Calculated properties

[ωB97X-D3(BJ)] TS for the homogeneous vapor-phase exchange of ligands that converts Ni(CH2CHCH2)2 and Zn(C2H5)2 into Ni(CH2CHCH2)(C2H5) and Zn(CH2CHCH2)(C2H5), singlet path: Zn-C distance (forming bond) = 2.25 Å, Zn-C Mayer bond order (forming bond) = 0.49
[ωB97X-D3(BJ)] gaseous ZnEt(OiPr)⁻, doublet, anion of: ethyl(isopropoxo)zinc (remark: the ion is at best metastable): Zn-C distance (center to ligand) = 2.036 Å, Zn-O distance = 1.907 Å, C-Zn-O angle = 119 degrees
[ωB97X-D3(BJ)] gaseous ZnMe2(SMe2), name: (dimethyl sulfide)dimethylzinc: Zn-C distance (center to ligand) = 1.966 Å, Zn-S distance = 2.682 Å, C-Zn-C angle = 163 degrees, C-Zn-S angle = 99 degrees
[ωB97X-D3(BJ)] gas-phase insertion pathway from Zn(CH3)2 + SiCl2 to Zn(SiCl2CH3)(CH3): Zn-C distance (broken bond, in the product) = 3.67 Å, Zn-C Mayer bond order (broken bond, in the product) = 0.00, Zn-Si distance (new bond in the product) = 2.36 Å, Zn-Si Mayer bond order (new bond in the product) = 0.86, Si-C distance (new bond in the product) = 1.86 Å, Si-C Mayer bond order (new bond in the product) = 1.15
[ωB97X-D3(BJ)] reaction of Zn(C2H5)2 with N2H4 to form Zn(NH2NH)(C2H5) and C2H6 in the gas phase: Zn-C distance (reacting bond in the first reactant) = 1.96 Å, Zn-C Mayer bond order (reacting bond in the first reactant) = 0.97, Hirshfeld charge on the Zn in the first reactant = 0.48 e, H-N distance (reacting bond in the second reactant) = 1.02 Å, H-N Mayer bond order (reacting bond in the second reactant) = 0.99
[ωB97X-D3(BJ)] the product complex of the gas-phase ligand exchange Al(CH3CH(CH3)O)(CH3)2 + Zn(C2H5)2 → Al(CH3CH(CH3)O)(C2H5)(CH3) + Zn(C2H5)(CH3), singlet: Zn-C distance (bond that the reaction forms) = 2.15 Å, Zn-C Mayer bond order (bond that the reaction forms) = 0.59
[ωB97X-D3(BJ)] gaseous ZnMe(OEt), name: ethoxo(methyl)zinc: Zn-C distance (center to ligand) = 1.925 Å, Zn-O distance = 1.779 Å, C-Zn-O angle = 176 degrees
[ωB97X-D3(BJ)] gaseous ZnEt(iBu)⁺, doublet, cation of: ethyl(isobutyl)zinc: Zn-C distance (center to ligand) = 2.058 Å, C-Zn-C angle = 177 degrees
[ωB97X-D3(BJ)] Zn(CH3)2 + BH3 → ZnH(CH3) + BH2CH3 (gas-phase ligand exchange): Zn-C distance (reacting bond in the first reactant) = 1.94 Å, Zn-C Mayer bond order (reacting bond in the first reactant) = 1.01, Hirshfeld charge on the Zn in the first reactant = 0.48 e, B-H distance (reacting bond in the second reactant) = 1.20 Å, B-H Mayer bond order (reacting bond in the second reactant) = 0.98, Hirshfeld charge on the B in the second reactant = 0.18 e
[ωB97X-D3(BJ)] gaseous ZnEt(NiPr2), name: (diisopropylamido)(ethyl)zinc: Zn-C distance (center to ligand) = 1.942 Å, Zn-N distance = 1.827 Å, C-Zn-N angle = 178 degrees
[ωB97X-D3(BJ)] gaseous ZnEtCl⁻, doublet, anion of: chloro(ethyl)zinc: Zn-C distance (center to ligand) = 2.045 Å, Zn-Cl distance = 2.320 Å, C-Zn-Cl angle = 115 degrees
[PBE0-D3(BJ)] gaseous Zn(CH2tBu)Cl: Zn-C distance (centre to ligand) = 1.926 Å, Zn-Cl distance (centre to ligand) = 2.095 Å, intrinsic atomic orbital charge on the central Zn = 1.21 e, Bader charge on the central Zn = 0.91 e